At the r²SCAN level, AuNi4Eu (F-43m, cubic) shows a net moment of 0.8 μB per atom. At the r²SCAN level, Bi2Au3Pd (R-3m, rhombohedral) shows an energy of formation of 0.0 eV per atom. According to r²SCAN, Mg15Ni2 (I4/mmm) has a density of 2.27 g/cm³, a cohesive energy of 2.08 eV/atom and a states at Fermi level of 0.339 per eV per atom. According to HSE, HoLiO2 (P2_1/c, monoclinic) has a volume of 13 Å³ per atom. At the r2SCAN+rVV10 level, SnMgF6 (R-3, rhombohedral) shows a net moment of 0.0 μB per atom. According to a learned potential, quasi-harmonic to first order, on a structure that the potential relaxed and DFT didn't, NbSmO4 (I4_1/amd, tetragonal) has a thermal expansion along c at 300 K by a learned potential of 10.3 10⁻⁶/K. According to r2SCANh, Hf2Ba3GeO9 (P-3m1, trigonal) has an energy of formation of -3.3 eV per atom. According to r²SCAN, Cu3LiSi (R3m, rhombohedral) has a net moment of 0.0 μB per atom.